According to r2SCAN+rVV10, an inhibitor layer of 3-hexyne (bound by hexyne → C6H9* + ½ H2) on pristine cubic TaN(100), distorted (1.54 nm² supercell, coverage of 0.6 molecules/nm²) (remark: its electronic state is in doubt) has a mean d(C-Ta) of the bonds to the surface of 2.12 angstrom, an average Bader charge on each molecule's largest adsorbed fragment of -1.15 e and a Δμ_z of the cell relative to the uninhibited surface, with z along the outward normal and positive meaning positive end outward of -0.02 e Å.